Computed values

RPBE//rev-vdW-DF2 gives CoSi2(110), Co/Si-terminated: cyclo[CH(SiCl)CHCHCHCH]* → cyclo[CH(Si)CHCHCHCH]* + Cl* an Ea from the adsorbed reactant of 0.30 eV. rev-vdW-DF2 gives CH2NH2(ads) → CHNH2(ads) + H(ads) on Si-terminated PtSi(011) (axes b < a < c) (remark: this method missed its lab check) an Ea from the adsorbed reactant of 1.09 eV. r2SCAN+rVV10//rev-vdW-DF2 predicts that CH2C(C)OH(ads) → CHC(C)OH(ads) + H(ads) on the Rh(211) surface (remark: the same calculation in rev-vdW-DF2 missed its lab check; the slab's lower magnetic state isn't used) has an Ea from the adsorbed reactant of 0.23 eV. r2SCAN+rVV10//rev-vdW-DF2 predicts that dissociation of adsorbed SiBr2I2 into SiBr2I* and I* on Si-terminated t-MoSi2(112) (tetragonal) (remark: the same calculation in rev-vdW-DF2 missed its lab check; an adsorbate has partly split) has an Ea from the adsorbed reactant of 0.59 eV. r2SCAN+rVV10//rev-vdW-DF2 gives the reaction Mo(NH3)(Cp)* → Mo(NH2)(Cp)* + H* on Mo/N-terminated β-Mo2N(001) (remark: the same calculation in rev-vdW-DF2 missed its lab check) an Ea from the adsorbed reactant of 0.17 eV. optB88-vdW//rev-vdW-DF2 gives the reaction C2H5* → C2H4* + H* on Ru/Si-terminated CsCl-type RuSi(110) (remark: the same calculation in rev-vdW-DF2 missed its lab check) an Ea from the adsorbed reactant of 1.00 eV. rev-vdW-DF2 gives *Al(CH2CHCH2)I2 → *Al(CH2CHCH2)I + *I on the Al/Rh-terminated RhAl(110) facet (remark: this method missed its lab check) an Ea from the adsorbed reactant of 0.01 eV and an ETS − E(gas-phase reactant) of -3.50 eV. rev-vdW-DF2 predicts that the reaction Cu(hfac)2* → Cu(CF3C(O)CC(CF3)O)(hfac)* + H* on Al-terminated θ-CuAl2(001) precovered with 3.8 C2H5 per nm² (1.83 nm² cell, hfac: hexafluoroacetylacetonate) (remark: this method missed its lab check on clean surfaces' barriers; the surface itself rearranges; the barrier may be too high, as the path starts above the reactants' lowest state; the layer rearranges into a higher form than its reference, and a lower one may exist) has an Ea from the adsorbed reactant of 2.28 eV.